DFT results

PET-OMAD-S (machine-learned potential) predicts that Y₂Sc₃ (I4/mmm, #139) has a lowest optical phonon at the zone centre (negative if imaginary) of 80.48 cm⁻¹. PET-OMat-S (machine-learned potential) gives ordered Zr₀.₅Ti₀.₅MoC₂ (C2/m, #12) a lowest optical phonon at the zone centre (negative if imaginary) of 115.7 cm⁻¹. DFT-PBEsol gives PtGaS (P2₁, #4) a lowest optical phonon at the zone centre (negative if imaginary) of 83.96 cm⁻¹. DFT-PBEsol predicts that MgSc2B6 (P6/mmm) has a lowest optical phonon at the zone centre (negative if imaginary) of 271.1 cm⁻¹. DFT-PBEsol gives CaY₄Pt₅ (P4/mmm, #123) a lowest optical phonon at the zone centre (negative if imaginary) of 32.96 cm⁻¹. DFT-PBEsol gives MgIrGe (P4/nmm, #129) a lowest optical phonon at the zone centre (negative if imaginary) of 96.44 cm⁻¹. PET-OMat-S (machine-learned potential) predicts that TiCu₂ (P6/mmm, #191) has a lowest optical phonon at the zone centre (negative if imaginary) of 80.59 cm⁻¹. DFT (LDA) predicts that Ge₂Bi₂S₅ (P3̄m1, #164) has a lowest optical phonon at the zone centre (negative if imaginary) of -63.44 cm⁻¹. DFT-PBEsol predicts that Mg₆Sn₅Bi (Immm, #71) has a lowest optical phonon at the zone centre (negative if imaginary) of 37.45 cm⁻¹. PET-MAD-S 1.6 (machine-learned potential) gives Pd₂CuAl (I4/mmm, #139) a lowest optical phonon at the zone centre (negative if imaginary) of 121.0 cm⁻¹. DFT-PBEsol predicts that HfAuAg (P4/nmm, #129) has a lowest optical phonon at the zone centre (negative if imaginary) of 76.44 cm⁻¹. PET-OMat-S (machine-learned potential) predicts that Fe₈Co₂Si (C2/m, #12) has a lowest optical phonon at the zone centre (negative if imaginary) of 134.2 cm⁻¹. SevenNet-0 (machine-learned potential) gives NiCu₃Al₃ (R3m, #160) a lowest optical phonon at the zone centre (negative if imaginary) of 56.52 cm⁻¹. DFT-PBEsol predicts that VPd₂Au₂ (I4/mmm, #139) has a lowest optical phonon at the zone centre (negative if imaginary) of 59.35 cm⁻¹. rVV10 gives ZrSnS4 (Cm) a lowest optical phonon at the zone centre (negative if imaginary) of 22.67 cm⁻¹. SevenNet-l3i5 (machine-learned potential) predicts that MgRuIrGe (F4̄3m, #216) has a lowest optical phonon at the zone centre (negative if imaginary) of 136.6 cm⁻¹.